First-principles data

r2SCAN+rVV10 run on Ga2Te3 (Cc), (13-3) surface finished: surface formation energy = 0.49 J m-2